Compound & System & Theory & Remark & Result \\
\hline
clean TiN(100) surface & reaction [C2H3O2]* + RuCpEt(CO)2 → [C2H3O2]Ru(C5H5)Et(CO)* + CO (RuCpEt(CO)2 = dicarbonyl(cyclopentadienyl)(ethyl)ruthenium) at a full inhibitor layer of acetic acid (bound by AcOH → C2H3O2* + ½ H2; 5.6 per nm²), 1.78 nm² periodic slab model & r²SCAN+rVV10 & not checked against measurements; from a constrained structure, not a true saddle & E$_{TS}$ relative to the separated reactants 4.70 eV; activation energy E$_{a}$ referenced to the adsorbed state 5.17 eV \\
clean Ru(0001) surface & reaction Cu(hfac)2 → C10HCuF12O4* + H* (by C-H scission; Cu(hfac)2 = bis(hexafluoroacetylacetonato)copper), 1.57 nm² periodic slab model & r²SCAN+rVV10 & this method missed its lab check on barriers; crowded by its periodic images; the adsorbed molecule has a nearly broken bond & activation energy E$_{a}$ referenced to the adsorbed state 1.56 eV \\
a-SiO$_{2}$ with a surface OH coverage of 4.1 per nm² & reaction O-[C3H9Si]* + GaCl3 → O-GaCl2* + [C3H9Si]Cl at a full inhibitor layer of (dimethylamino)trimethylsilane (bound by SiMe3(NMe2) + H* → SiC3H9* + C2H7N; 2.8 per nm²), 1.45 nm² periodic slab model & ωB97M-V//r²SCAN+rVV10 & not checked against measurements; one patch of a glass that a learned potential made; the slab has a lower form & E$_{TS}$ relative to the separated reactants 0.73 eV; activation energy E$_{a}$ referenced to the adsorbed state 1.42 eV; ΔE$_{r}$ for forming the adsorbed products from the non-interacting reactants -0.07 eV; overall reaction energy, separated reactants to separated products 0.04 eV \\
bare CoSi2(111), ending in a Si-Co-Si trilayer & tetrakis(dimethylamido)hafnium adsorbed on a full inhibitor layer of butanethiol (bound by BuSH → C4H9S* + H*; 3.6 per nm²), less one molecule per cell,, 1.10 nm² cell, gas at 10 Pa & transition-state theory on optB88-vdW//r²SCAN+rVV10 & not checked against measurements; with estimated vibrations & log10 of the equilibrium fractional coverage by the intact molecule at 250 °C, ignoring reactions -2.7 \\
amorphous HfO2 with 6.7 OH per nm² & reaction O-[C2H6ClSi]* + Hf(NMe2)4 → O-Hf(NMe2)3* + [C2H6ClSi]NMe2 (Hf(NMe2)4 = tetrakis(dimethylamido)hafnium) at a full inhibitor layer of dichlorodimethylsilane (bound by SiMe2Cl2 + H* → SiC2H6Cl* + HCl; 3.3 per nm²), less one molecule per cell,, 1.19 nm² cell, gas at 10 Pa & transition-state theory on ωB97M-V//r²SCAN+rVV10 & not checked against measurements; an unconfirmed saddle; one patch of a glass that a learned potential made; with estimated vibrations & log10(r$_{net}$ / s⁻¹) per site at 150 °C, competing reactions neglected -16.1; log10(r$_{net}$ / s⁻¹) per site at 250 °C, competing reactions neglected -14.3; log10(r$_{net}$ / s⁻¹) per site at 350 °C, competing reactions neglected -13.0 \\
clean Mo(110) surface & MoO2Cl2 adsorbed on a full inhibitor layer of octylphosphonic acid (bound by OctPO3H2 → PC8H18O3* + ½ H2; 5.9 per nm²), less one molecule per cell,, 1.54 nm² periodic slab model & r²SCAN+rVV10 & it binds more strongly between the inhibitors; the reference layer relaxed to a lower form & minimum Mo(molecule)–H(inhibitor) distance 3.04 Å; h(Mo) of the precursor above the uppermost heavy atom of the unperturbed layer 0.9 Å; total Bader charge of the adsorbed molecule -0.35 e \\
bare W(110) & reaction [C8H17S]* + Mo(CO)6 → [C8H17S]Mo(CO)5* + CO at a full inhibitor layer of 1-octanethiol (bound by OctSH → C8H17S* + ½ H2; 6.1 per nm²), 1.48 nm² cell & rev-vdW-DF2//r²SCAN+rVV10 & not checked against measurements; from a constrained structure, not a true saddle & E$_{TS}$ relative to the separated reactants 4.62 eV; activation energy E$_{a}$ referenced to the adsorbed state 4.87 eV \\
bare Cu(111) & reaction Ru(chd)(CO)3 → Ru(CO)3* + chd* (Ru(chd)(CO)3 = tricarbonyl(1,3-cyclohexadiene)ruthenium) at a full inhibitor layer of acetylacetone (enol) (bound by Hacac → C5H7O2* + ½ H2; 2.7 per nm²), 1.48 nm² cell & r²SCAN+rVV10 & not checked against measurements; from a constrained structure, not a true saddle; the inhibitors move aside, over an unknown barrier & E$_{TS}$ relative to the separated reactants 0.18 eV; activation energy E$_{a}$ referenced to the adsorbed state 0.53 eV; ΔE$_{TS}$, inhibited minus uninhibited surface, each at its best site 1.26 eV \\
hydroxylated monoclinic ZrO2(-111), with 4.5 bridging OH per nm², carrying the product of O-H* + Ru(EtCp)(dmpd) → O-Ru(EtCp)* + Hdmpd & reaction Ru(EtCp)* + H2 → RuH(EtCp)* + H* (with that H on an atom that held the fragment), 1.33 nm² periodic slab model & ωB97M-V//r²SCAN+rVV10 & not checked against measurements; a barrierless path may exist; the reference surface relaxed to a lower form; the surface rearranged as it relaxed & E$_{TS}$ relative to the separated reactants 0.41 eV; largest barrier from a minimum on the path itself 0.58 eV \\
unpassivated (010)-oriented NiSi (Pnma axes, with b the smallest lattice constant) & MoO2Cl2 adsorbed, 1.13 nm² periodic slab model & transition-state theory on optB88-vdW//r²SCAN+rVV10 & not checked against measurements; a structure isn't fully relaxed; includes a rearrangement of the surface; the adsorbed molecule has a nearly broken bond; the slab has a lower form & activation energy of non-dissociative desorption at 250 °C (Arrhenius) 2.88 eV; base-10 logarithm of the rate constant for desorption of the intact molecule in s⁻¹ at 150 °C -16.6; base-10 logarithm of the rate constant for desorption of the intact molecule in s⁻¹ at 250 °C -10.0; base-10 logarithm of the rate constant for desorption of the intact molecule in s⁻¹ at 350 °C -5.5; base-10 logarithm of the rate constant for desorption of the intact molecule in s⁻¹ at 450 °C -2.3 \\
Si(100) (2×1) reconstructed surface with every dimer atom capped by one Cl & reaction Hf(NEtMe)4 → Hf(NEtMe)3* + NEtMe* (opening one of the surface's Si-Si bonds; Hf(NEtMe)4 = tetrakis(ethylmethylamido)hafnium), 1.18 nm² periodic slab model & r²SCAN+rVV10 & this method missed its lab check on barriers; a higher saddle may lie on the way; a lower path may exist; crowded by its periodic images & E$_{TS}$ relative to the separated reactants 2.45 eV \\
amorphous MoO3 with 4.1 OH per nm² (a model of molybdenum's native oxide), carrying the product of Ru(cymene)(chd) → Ru(cymene)* + chd & reaction Ru(cymene)* + H2 → Ru(H2)* + cymene, 1.46 nm² periodic slab model & HSE06-D3(BJ)//r²SCAN+rVV10 & not checked against measurements; a structure isn't fully relaxed; its electronic state is in doubt; one patch of a glass that a learned potential made; the precursor's own reaction is doubtful & overall reaction energy, separated reactants to separated products 1.22 eV \\
native copper oxide modeled as Cu$_{2}$O(100) with 5.6 bridging OH nm⁻² & reaction O-[C6H11]* + Ru(EtCp)2 → O-Ru(EtCp)* + [C6H11]EtCp (Ru(EtCp)2 = bis(ethylcyclopentadienyl)ruthenium) at a full inhibitor layer of 3-hexyne (bound by hexyne + H* → C6H11*; 2.8 per nm²), less one molecule per cell,, lateral cell area 1.43 nm², under 10 Pa of gas & transition-state theory on r²SCAN+rVV10 & not checked against measurements; from a constrained structure, not a true saddle; with estimated vibrations & log10 of the prefactor of the reaction from the adsorbed state in s⁻¹ at 250 °C 13.5; lg(k/s⁻¹) for the reaction starting from the adsorbed state, 250 °C -23.3 \\
a-InGaZnO$_{4}$ with a surface OH coverage of 6.9 per nm² & reaction O-H* + Hf(MeCp)2Me(OMe) → O-Hf(MeCp)2Me* + MeOH (Hf(MeCp)2Me(OMe) = methoxo(methyl)bis(methylcyclopentadienyl)hafnium), 1.16 nm² periodic slab model & r²SCAN+rVV10 & not checked against measurements; one patch of a glass that a learned potential made; the slab has a lower form & ΔE$_{r}$ for forming the adsorbed products from the non-interacting reactants -1.91 eV; overall reaction energy, separated reactants to separated products -0.74 eV; desorption energy of the gaseous by-product 1.17 eV \\
a-Al$_{2}$O$_{3}$ with a surface OH coverage of 7.2 per nm² & reaction O-H* + InCp → O-In* + CpH (InCp = (cyclopentadienyl)indium) at a full inhibitor layer of aniline (bound by aniline + OH* → C6H6N* + H2O; 4.5 per nm²), 1.11 nm² periodic slab model & rev-vdW-DF2//r²SCAN+rVV10 & not checked against measurements; one patch of a glass that a learned potential made; the slab has a lower form & E$_{TS}$ relative to the separated reactants 1.84 eV; activation energy E$_{a}$ referenced to the adsorbed state 2.14 eV; ΔE$_{TS}$, inhibited minus uninhibited surface, each at its best site 1.89 eV; ΔE$_{r}$ for forming the adsorbed products from the non-interacting reactants 0.19 eV; overall reaction energy, separated reactants to separated products 0.44 eV \\
amorphous WO3 with 4.1 OH per nm² (a model of tungsten's native oxide) & reaction O-H* + MoO2Cl2 → O-MoO2Cl* + HCl at a full inhibitor layer of butylphosphonic acid (bound by BuPO3H2 + OH* → PC4H10O3* + H2O; 1.4 per nm²), 1.46 nm² cell, gas at 10 Pa & transition-state theory on rev-vdW-DF2//r²SCAN+rVV10 & not checked against measurements; an unconfirmed saddle; one patch of a glass that a learned potential made; with estimated vibrations & Arrhenius activation energy at 400 °C, relative to the adsorbed state 0.41 eV; lg(k/s⁻¹) for the reaction starting from the adsorbed state, 400 °C 10.2; base-10 logarithm of the reverse rate coefficient in s⁻¹ at 400 °C 11.0; base-10 logarithm of the reactive sticking coefficient, 400 °C -4.4 \\